DFT results

* MnPt4Fe2Co3 (space group P2/m): rev-vdW-DF2 (remark: doubtful: it includes the strain energy of another functional's geometry) energy of mixing from MnPt4Co5 and MnPt4Fe5 in the P4/m structure 1.395 meV/atom